DFT results

## wurtzite gallium nitride, gallium vacancy ($\mathrm{V_{Ga}}$), charge 0, spin 3/2, about C3v symmetry, nucleus: N with 3 Ga at 1.92 Å, with the most spin, mean of 4 alike
PBEsol on HSE06 geometries results
isotropic ¹⁴N hfcc: 8.59 MHz
b(¹⁴N) in A∥ = a + 2b: 8.66 MHz
e²Qq/h (¹⁴N): 2.02 MHz
net spin within the atom's Voronoi cell: 0.583 electrons